First-principles data

anhydrous oxalic acid (C2H2O4) (space group P21/c, #14), pressure: 3 GPa by r2SCAN+rVV10 => computed band gap 3.61 eV
AlIn4As5 (space group I-4m2, #119) by DFT-PBEsol => computed band gap 0.00 eV
Ag3Ga (space group P-6m2, #187), in the AuAg3 lattice by DFT (r2SCAN) => resistivity times mean free path, ρλ (along c) 11.88 10⁻¹⁶ Ω m²
In2Te (space group Cmcm, #63), -2% (100) biaxial strain by DFT (r2SCAN) => longest distance from Te to its first shell of neighbours 3.129 Å, strain normal to the (100) plane 1.635 %